magnesium replacing molybdenum at a (112)[1-10] symmetrical tilt boundary in C11b MoSi2, GB solute coverage = 1.22 atoms nm⁻² / RPBE (remark: not checked against measurements) / segregation energy from the same sort of site in bulk MoSi2 (negative if bound) (most stable site): -1.31 eV